Within rev-vdW-DF2, the transition state for diffusion of B into the Ni/Si-terminated NiSi(111) surface (axes b < a < c, 1.3 B atoms/nm², between its most stable site on the surface and that up to 2.15 Å deep) is found to have a height of B above the clean surface's top atoms of -0.66 Å, a distance from B to the nearest Si of 1.95 Å, a distance from B to the nearest Ni of 2.03 Å and a Bader charge of B of -1.20 e.
Within r2SCAN+rVV10, wurtzite AlN with 16.7% Mg and 8.33% Ta on the cation sublattice ((0001) film at -2% biaxial strain, one quasi-random Al36Mg8Ta4N48 cell, lowest unconstrained path found for polarization reversal in 48 formula units) is found to have a volume per cation site (at the transition state) of 21.80 Å³, a c/a ratio (at the transition state) of 1.664 and a calculated band gap (at the transition state) of 2.1 eV.
Within TASK, vacant O site near the boundary between non-crystalline Al₂O₃ and non-crystalline InGaZnO₄ (6.4 Å into the amorphous InGaZnO4 from interface 1, at a site bonded to 2 In + 2 Zn) (remark: one site in one model; shallow levels aren't counted; the defect moves or rebonds away from this site; a lower structure may be missing) is found to have a stable charge with the Fermi level at the VBM of amorphous InGaZnO4 of 2 e and a stable charge with the Fermi level at the CBM of amorphous InGaZnO4 of 0.00 e.
the gas-phase dissociation Rh(EtCp)(cod) → Rh(EtCp) + cod (cod: 1,5-cyclooctadiene) was studied in ωB97M-V//ωB97X-D3(BJ) (remark: not checked against measurements), where its bond dissociation energy at 0 K equals 3.47 eV.
Within r2SCAN+rVV10, tetragonal (P42/nmc) ZrO2 with Y on 6.25% of the cation sites and compensating vacancies on 1.56% of the O sites (clamped to the polar phase's (001) plane at -1% biaxial strain, in its own lowest orientation, one quasi-random Zr30Y2O63 cell) is found to have a volume per cation site of 33.59 Å³ and a mean in-plane stress (positive if tensile) of -1.9 GPa.
Within transition-state theory on optB88-vdW//r2SCAN+rVV10, the reaction O-H* + SiMe3Cl → O-SiMe3* + HCl (SiMe3Cl = chlorotrimethylsilane) on amorphous Al₂O₃ surface bearing 7.2 OH groups per nm² (1.11 nm² cell, gas at 10 Pa) (remark: r2SCAN+rVV10 missed its lab check on sticking probabilities; a lower path may exist; one patch of a glass that a learned potential made; other bonds change too; the slab has a lower form) is found to have a log10 of the net rate per site in s⁻¹, ignoring competing reactions (150 °C) of 1.5, a log10 of the net rate per site in s⁻¹, ignoring competing reactions (250 °C) of 0.9, a log10 of the net rate per site in s⁻¹, ignoring competing reactions (350 °C) of 0.6 and a log10 of the net rate per site in s⁻¹, ignoring competing reactions (450 °C) of 0.3.
Within r2SCAN+rVV10, perovskite SrTiO3 with 2 Ta for Ti and 1 Sr vacancy in 8 formula units (lowest arrangement found, stress-free, space group P2) (remark: not checked against measurements) is found to have a largest displacement of O from its ideal site of 0.33 Å.
Within r2SCAN+rVV10, an O atom (in C9H10O2Ru; bonded to C) of reacted RuCpEt(CO)2 (inserted into a surface Si-N bond) on a-Si₃N₄ surface at coverages of 4.3 nm⁻² for NH₂ and 4.3 nm⁻² for NH (coverage 0.86 per nm²) (remark: one small patch, and a learned potential made the glass; the surface is metastable, as it has a lower form; other products may be lower) is found to have a bond length O-C of 1.17 Å and a height above the adsorbate-free surface's top heavy atom of 1.0 Å.
Within PBE0-D3(BJ)//ωB97X-D3(BJ), the gas-phase ion-pair formation e⁻ + AlMe(NHMe) → AlMe⁺ + NHMe⁻ + e⁻ (remark: not checked against measurements) is found to have a thermochemical threshold energy at 0 K of 10.06 eV.
a two-atom system of uncharged Mo and Sb in free space (lowest electronic state found, relative to the separate atoms) was studied in scalar-relativistic Hartree-Fock (remark: not checked against measurements), where its interaction energy (2.4 Å apart) equals 0.578 eV.
the surface reaction CH₃C(CH₂)C(C)CH₂_ads → CH₂C(C)C(CH₂)CH₂_ads + H_ads on single-crystal Ru(10-15) was studied in RPBE//rev-vdW-DF2 (remark: not checked against measurements), where its reaction energy (each species adsorbed separately) equals 0.09 eV.
Tetrakis(ethylmethylamido)hafnium adsorbed on a full inhibitor layer of aniline (bound by aniline + OH* → C6H6N* + H2O; 4.2 per nm²), less one molecule per cell, on amorphous HfO2 with 6.7 OH per nm² (1.19 nm² cell) was studied in optB88-vdW//r2SCAN+rVV10 (remark: not checked against measurements; crowded by its periodic images; one patch of a glass that a learned potential made), where its molecular adsorption energy (negative if bound) equals -1.29 eV.
Within RPBE//rev-vdW-DF2, the surface reaction CH₃NCH(ad) → CH₃N(ad) + CH(ad) on Si-terminated TiSi₂(021) (C49 phase, axis order a < c < b) (remark: not checked against measurements) is found to have a reaction energy (each species adsorbed separately) of -0.83 eV.
NbTe4 (space group P4/mcc) (r2SCAN structure) was studied in r2SCAN + Boltzmann transport with a constant mean free path (remark: not checked against measurements; without dispersion, so weakly bound layers or chains may lie too far apart), where its transverse orbital magnetoresistance Δρ/ρ (averaged over three axes, with field times mean free path at 100 T nm) equals 1.5 %, its transverse orbital magnetoresistance Δρ/ρ (averaged over three axes, with field times mean free path at 1000 T nm) equals 37 %, its longitudinal orbital magnetoresistance Δρ/ρ (averaged over three axes, with field times mean free path at 100 T nm) equals 0.82 % and its longitudinal orbital magnetoresistance Δρ/ρ (averaged over three axes, with field times mean free path at 1000 T nm) equals 24 %.
Within HSE06 on r2SCAN geometries, an O atom (bonded to 1 In, 1 Ga and 1 Zn at 1.85 to 2.06 Å) in low-density a-InGaZnO₄ (ρ = 4.75 g/cm³) (defect-free, quenched sample 2) (remark: such values missed their lab check; a learned potential made the glass) is found to have a quadrupole coupling C_Q of ¹⁷O of 4.52 MHz.
The band of the symmetric C-H stretch of CH3 bonded to O (2 modes per cell) at the reacting site after the step O-H* + Si(nPr)(OMe)3 → O-Si(nPr)(OMe)2* + MeOH on amorphous SiO₂ slab bearing 4.1 OH per square nanometer of surface (1.5 nm² cell) was studied in DFT (PBEsol) (remark: one small patch, and a learned potential made the glass; the product may have lower forms), where its mean length of the stretching bonds equals 1.103 Å.
Within TASK, Zn-site Hf near the a-HfO₂/a-InGaZn₄O₇ interface (2.1 Å into the amorphous InGaZn4O7 from interface 1) (remark: one site in one model; shallow levels aren't counted) is found to have a stable charge across the gap of amorphous InGaZn4O7 of 2 e.
Within HSE06 on r2SCAN geometries, a Zn atom (neighbours O at 1.99, 2.00, 2.07, 2.12 and 2.16 Å; nearest metal Zn at 3.03 Å; 4.48 Å from the defect) at interstitial H (charge 0; as H on metal; nearest metals Zn at 1.7 Å, Zn at 1.7 Å, Zn at 2.6 Å, Zn at 2.8 Å and Zn at 3.1 Å) in amorphous In-Ga-Zn oxide (In:Ga:Zn = 2:1:3) (remark: a learned potential made the glass; the isotropic part lacks core polarization; this form is never the stable one in HSE06) is found to have an isotropic ⁶⁷Zn hyperfine coupling of -11.3 MHz, a principal ⁶⁷Zn hyperfine value (smallest in size) of -10.3 MHz, a principal ⁶⁷Zn hyperfine value (middle in size) of -10.6 MHz and a principal ⁶⁷Zn hyperfine value (largest in size) of -13.0 MHz.
An Al monovacancy (V_Al) in wurtzite aluminum nitride (space group #186) (net spin 2 μB at charge +1 and 3 μB at charge 0) was studied in HSE06 hybrid DFT (remark: may be a broken-symmetry spin state), where its mass-weighted displacement ΔQ between the charge states (+1/0) equals 0.90 amu^½ Å and its largest displacement of an atom between the charge states (+1/0) equals 0.07 Å.
Within r2SCAN meta-GGA, an O atom (bonded to 1 Ga and 2 Zn; 2.76 Å from the defect) at interstitial H (charge -1; as H on metal; nearest metals Zn at 1.7 Å, Zn at 1.7 Å, Zn at 2.8 Å, Ga at 2.8 Å and Zn at 3.1 Å) in amorphous Ga-Zn-O with Ga:Zn = 1:2 (remark: such values missed their lab check; a learned potential made the glass; usually not the lowest form at this charge; the sign means little, as η is near 1) is found to have a quadrupole coupling C_Q of ¹⁷O of 3.84 MHz and a field-gradient asymmetry η of 0.99.
Within ωB97X-D3(BJ), gaseous InCl2(NHtBu)⁻ (doublet, anion of: (tert-butylamido)dichloroindium) is found to have a highest Hirshfeld spin population on one Cl atom of 0.10 and a Hirshfeld spin population on the tert-butylamido ligand of 0.11.
An O atom (bonded to 3 In; to 4 In without the defect; 3.70 Å from the defect) at an O vacancy (charge 0; the missing O was bonded to 1 In and 2 Ga; nearest metals In at 1.7 Å, Ga at 1.8 Å, Ga at 2.5 Å, Ga at 3.3 Å and In at 3.4 Å) in amorphous In-Ga-O with In:Ga = 2:1 was studied in r2SCAN meta-GGA (remark: such values missed their lab check; a learned potential made the glass; includes a lasting rearrangement of the glass), where its quadrupole coupling C_Q of ¹⁷O equals 4.61 MHz and its field-gradient asymmetry η equals 0.51.
The reaction TiI4 → TiI3* + I* (opening one of the surface's Si-Si bonds) on H/Si(100)-(2×1) at one H per dimer atom (1.18 nm² cell, gas at 10 Pa) was studied in transition-state theory on r2SCAN+rVV10 (remark: this method missed its lab check on sticking probabilities; with estimated vibrations), where its log10 of the prefactor of the reaction from the adsorbed state in s⁻¹ (250 °C) equals 12.2 and its log10 of the rate constant of the reaction from the adsorbed state in s⁻¹ (250 °C) equals -1.8.
the reaction BH3* → BH2* + H* on Mo(110) precovered with 6.2 Br per nm² (1.12 nm² cell) was studied in optB88-vdW//rev-vdW-DF2 (remark: the same calculation in rev-vdW-DF2 missed its lab check on clean surfaces' barriers; any barrier to entering the layer is left out), where its energy of the transition state relative to the gas-phase reactant equals -1.93 eV.
The reaction Sb (second layer) + Si (top layer) → Sb (top layer) + Si (second layer) (direct exchange between the top two layers; the two bonded atoms swap places directly, with no adatom or vacancy to help) on clean Si(001)-(2×1) under +3.0% biaxial strain (2.51 nm² cell) was studied in RPBE//r2SCAN+rVV10 (remark: not checked against measurements; a bare dimer is flat rather than buckled in some state; its electronic state is in doubt; on this stretched face a flat dimer may be lower), where its reaction energy equals -0.81 eV.
Within HSE06 on r2SCAN+rVV10 geometries, antipolar orthorhombic (Pbca) HfO2 with Sc on 18.8% of the cation sites and compensating vacancies on 4.69% of the O sites (stress-free, one quasi-random Hf26Sc6O61 cell) (remark: not checked against measurements; the polar phase is strongly distorted; a more distorted form of the stress-free polar phase is lower) is found to have a highest filled level relative to the polar Pca21 phase's (aligned at the anions) of -0.18 eV and a lowest empty level relative to the polar Pca21 phase's (aligned at the anions) of -0.22 eV.
the (10-14) twin boundary of WC (WC structure) was studied in r2SCAN meta-GGA, where its radius of the largest interstitial hole, to the nearest nucleus equals 1.96 Å.
Within CCSD(T)//ωB97X-D3(BJ), the gas-phase dissociative ionization e⁻ + SnH3Me → SnH3⁺ + CH3 + 2 e⁻ (remark: not checked against measurements) is found to have a thermochemical threshold energy at 0 K of 10.54 eV.
interstitially incorporated Sc in amorphous Al₂O₃ (charge +1, Fermi level at mid-gap, mean over cells' lowest sites) was studied in HSE06 on r2SCAN geometries (remark: not checked against measurements; a learned potential made the glass; the glass settled further in some cells; charge or spin leaves the guest in some cells), where its solution energy (against a free Sc atom) equals -5.15 eV.
Within optB88-vdW//rev-vdW-DF2, the reaction MoI3* → MoI2* + I* on Si-terminated tetragonal MoSi2(112) (remark: this method puts whole depositions too far uphill) is found to have a reaction energy (each species adsorbed separately) of -0.26 eV.
Lu-substituted m-phase Hf₀.₅Zr₀.₅O₂ (P21/c) with a Lu cation fraction of 6.25% and a compensating O-vacancy fraction of 1.56% (clamped to the polar phase's (111) plane at +2% biaxial strain, in its own lowest orientation, one quasi-random Hf15Zr15Lu2O63 cell) was studied in DFT-LDA (remark: not checked against measurements), where its shortest edge of the pseudocubic cell equals 4.925 Å, its middle edge of the pseudocubic cell equals 5.074 Å and its longest edge of the pseudocubic cell equals 5.280 Å.
Within rev-vdW-DF2//r2SCAN+rVV10, Mo(CO)6 adsorbed on TiN(111), with a full layer of NH in the places of the next N (0.93 nm² cell) (remark: not checked against measurements) is found to have a molecular adsorption energy (negative if bound) of -0.36 eV.